Calculated properties

Within HISS, the Zr-vacancy pair (Zr(Ga)–V(Ga)) in β-gallium(III) oxide (on the 4-fold O-coordinated Ga site (mean Ga–O 1.84 Å) and the 6-fold O-coordinated Ga site (mean Ga–O 2.00 Å), magnetic moment 1 μB in the -1 charge state and 0 μB in the -2 state, metastable configuration for charges -1 and -2) (remark: one charge is never the lowest (negative U); the host also self-traps holes; such barriers missed their lab check, and real ones can be far lower) is found to have an Eb (Marcus), hole capture, q = -2 of 0.33 eV. the third transition state in the aqueous cleavage of the Ge-Ge bond of Ge(OH)2F-GeH3 (a cluster model of germanium) by F⁻ (3 further explicit waters, etchant at 1 mol/L, associative path; at this point: Ge-Ge breaks) was studied in B3LYP-D4/C-PCM, where its interatomic distance r(Ge-Ge) for the bond to the departing group equals 3.447 Å and its magnitude of the imaginary wavenumber equals 97 1/cm. Within r2SCAN+rVV10, a single Al atom adsorbed on Ti(0001) at a biaxial strain of −1.5% (remark: not checked against measurements) is found to have an Ed (hopping, easiest direction) of 0.086 eV. the aqueous cleavage of the Hf-O bond of Hf(OSiH3)2(OH)-OSiH3 (a cluster model of a silicate of Hf) by HCl (3 further explicit waters, etchant at 1 mol/L, its parts already together, a path on which the metal first binds the new group) was studied in ωB97M-V/SMD//B3LYP-D4 (remark: this method missed its lab check; includes the metal's uptake of water; the metal may hold too few waters; forms with a further bridge, which can be much lower, were left out), where its Eel(product complex) − Eel(separated reactants) equals -123.8 kJ/mol. A surface Mo atom (bonded to 10 Mo, and to Cl of the adsorbate; level with the adsorbate-free surface's top heavy atom; one of 4 alike) beside reacted AlMeCl2 (split into CH3Al (on Mo) and 2 × Cl (on Mo)) on clean Mo(110) (at a coverage of 0.89/nm²) was studied in r2SCAN ΔSCF on r2SCAN+rVV10 geometries (remark: its lab check passed, but had no case like this; other products may be lower), where its Mo 3d5/2 binding energy (referenced to the Fermi level, calibrated to one measured line) equals 227.74 eV, its EB(Mo 3d5/2) − EB(substrate Mo 3d5/2) equals -0.15 eV, its Mo 3d5/2 CLS in the initial-state approximation, relative to the substrate peak equals 0.00 eV and its final-state contribution to the Mo 3d5/2 core-level shift relative to the substrate peak equals -0.15 eV. the reactant complex of the gas-phase protolysis Mo(OH)3Cl2 + H2O → Mo(OH)4Cl + HCl (doublet) was studied in PBE0-D3(BJ)//ωB97X-D3(BJ) (remark: not checked against measurements), where its relative enthalpy at 298 K (vs. separated reactants) equals -49.1 kJ/mol. Within rev-vdW-DF2, the reaction SiH3Cl* → SiH2Cl* + H* on Si-terminated CoSi2(111) precovered with 0.7 iPr-dad per nm² (1.49 nm² cell, iPr-dad: 1,4-diisopropyl-1,4-diazabutadiene) (remark: this method missed its lab check on clean surfaces' barriers; the saddle is mainly another motion than the bond's breaking; the clean surface's cell may differ in width; DFT didn't follow the whole path; the clean surface's value is doubtful) is found to have a ΔΔE_TS (covered − clean, each vs. gas phase) of -0.09 eV. Within PBEsol + non-self-consistent spin-orbit coupling on rescaled r2SCAN geometries, a freestanding 0.43 nm thick membrane with (11-20) surface orientation, made of Al3Ir (P6_3/mmc, #194) (number of atomic layers: 2, T: 300 K, transport axis: [0001]) (remark: not checked against measurements) is found to have a ballistic Landauer conductance per unit width at μ − EF = -0.2 eV of 2.74 G₀/nm, a ballistic Landauer conductance per unit width at μ − EF = -0.1 eV of 2.55 G₀/nm, a ballistic Landauer conductance per unit width at μ − EF = +0.1 eV of 3.28 G₀/nm and a ballistic Landauer conductance per unit width at μ − EF = +0.2 eV of 3.03 G₀/nm. SiH3Cl* → SiH2Cl* + H* over Si-terminated NiSi2(111) in the presence of 5.2 CH2CHCH2 per nm² (slab area 1.15 × 10⁻¹⁴ cm² per cell) was studied in optB88-vdW//rev-vdW-DF2 (remark: the same calculation in rev-vdW-DF2 missed its lab check on clean surfaces' barriers; the surface itself rearranges; the layer has a lower arrangement that the search missed; the layer rearranges into a higher form than its reference, and a lower one may exist; the search may have missed a lower arrangement of the layer), where its reaction barrier measured from the adsorbed reactant equals 1.60 eV and its reverse activation energy relative to the separately adsorbed products equals 2.19 eV. the short-circuited Ru(0001)/Pca2_1-HfO2(111)/Ru(0001) heterostructure (6 cation planes thick, hcp Ru strained to fit the film, abrupt single-domain model, polarization counted from cubic fluorite, with 1/2 O added for each outermost cation at its top interface, polarized away from the top interface) was studied in r2SCAN+rVV10 (remark: the same calculation in HSE06 missed its lab check), where its n-type Schottky barrier with polarisation pointing away from the interface equals 2.68 eV, its electron Schottky barrier height with polarization pointing toward the interface equals 2.34 eV, its φBp at the interface where P points from the electrode into the film equals 2.24 eV and its hole Schottky barrier height with polarization pointing toward the interface equals 2.58 eV. An O atom (bonded to 3 Ga at 1.82 to 1.92 Å) (the higher in coupling of 2 such) in amorphous indium-gallium oxide (1:5 In:Ga) (quenched, defect-free, sample ID 8) was studied in DFT (r2SCAN) (remark: such values missed their lab check; a learned potential made the glass), where its ¹⁷O quadrupolar coupling constant C_Q equals 5.33 MHz and its ηQ equals 0.39. Within rev-vdW-DF2, a bilayer of GaSe-type GaInSe2 (Se-Ga-In-Se from the bottom) on GaSe-type GaInSe2 (Se-In-Ga-Se from the bottom) in AbbA CbbC stacking (stacking written from the bottom layer up, anion sites capitalized) (remark: not checked against measurements) is found to have an interlayer shear frequency ωS in the rigid-layer model of 15.1 1/cm and a rigid-layer LBM frequency of 22.8 1/cm.